According to r2SCAN+rVV10, the reaction AsH2C(CH3)3(g) → AsHC(CH3)3* + H* (dissociative adsorption) at the two atoms of the upper terrace's last dimer (bare Si and bare Si) on clean vicinal Si(001)-2×1 with rebonded SB steps (4.73 nm² cell) (remark: a bare dimer is flat rather than buckled in some state; a structure isn't fully relaxed; the steps were kept buckled, though a level form with spins is lower in some methods) has a d(As-Si) of the new bond, product of 2.38 Å and a d(H-Si) of the new bond, product of 1.49 Å. According to r2SCAN+rVV10, the reaction AsH3(g) → AsH2* + H* (dissociative adsorption) at the two atoms of one dimer (bare Si and bare Si) on clean Si(001)-2×1 with a single Ge atom at the nearest non-bonded equivalent surface site (2.36 nm² cell) has a d(As-Si) of the new bond, product of 2.38 Å and a d(H-Si) of the new bond, product of 1.49 Å.